DFT results

Rb2LiRhBr6 (space group P-3m1, trigonal) by DFT-PBEsol → bulk elastic modulus 12 GPa
TiIr (space group Cmcm, orthorhombic) by DFT-PBEsol → min. optical phonon freq. at Γ (imag. as negative) 83.70 cm⁻¹
Zn3SSe2 (space group P3m1, trigonal) by M06-SX → theoretical E_g (direct) 2.678 eV
chalcopyrite cadmium germanium phosphide by PET-OMat-S (machine-learned potential) (remark: without LO-TO splitting) → ω_max(Γ) 364 cm⁻¹
Tl2MoO2S2 (space group C2/c, monoclinic), at the lattice parameters of K2MoO2S2 by DFT-r2SCAN → min. optical phonon freq. at Γ (imag. as negative) 22.25 cm⁻¹
sodium metaaluminate (space group P4_12_12, tetragonal) by rev-vdW-DF2 → theoretical E_g (direct) 3.765 eV
Rb2PdOSe (space group Imm2, orthorhombic), under +3.6% shear between [010] and [001] by DFT-HSE06 → min. optical phonon freq. at Γ (imag. as negative) 46.16 cm⁻¹
Y2PtAu (space group P4/mmm) by PET-OMat-S (machine-learned potential) → bulk elastic modulus 93 GPa